* HfO₆Pb₂Ti (Pmm2, orthorhombic), +1% strain applied along the [010] axis: PBEsol longest Ti–X distance (X = first-shell neighbor) 2.030 Å, average lateral strain -0.317 %